At the r2SCAN on r2SCAN+rVV10 geometries level, a free-standing Hf0.5Zr0.5O2 slab (parent phase: polar orthorhombic Pca21, orientation: (011), cation layers: 8) (c as the polar axis, Hf layers alternating with Zr layers, 37 Å² surface cell with 1 H2O added to each side and 1 H⁺ removed from the positive side and placed on the negative side) (remark: not checked against measurements; the bare film is only metastable) shows an energy change from the bare film (per cell, taking up H2O, negative if favorable) of -4.419 eV. At the PBEsol on r2SCAN+rVV10 geometries level, a vacuum-separated HfO2 (001) slab containing 6 cation planes and constructed from the tetragonal structure (space group P42/nmc) (indexing cell 3.6 Å × 3.6 Å × 5.2 Å, H2O uptake of 4 per 25 Å² per side) (remark: the same calculation in r2SCAN+rVV10 missed its lab check; the bare film is only metastable; it may have no barrier to the lower form; only metastable) shows an energy change from the bare film (per H2O taken up, negative if favorable) of -0.967 eV. At the HSE06 on r2SCAN+rVV10 geometries level, a free-standing ZrO2 slab (parent phase: polar orthorhombic Pca21, orientation: (001), cation layers: 6) (polar axis c, each side gains 1 NH3 for every 27 Å² cell, face names follow the film's polarization when cut) (remark: not checked against measurements; the film left that phase as it relaxed, and what it became depends on the search; rough, as the bare film leaves this phase) shows an energy change from the bare film (per NH3 taken up, negative if favorable) of -0.856 eV.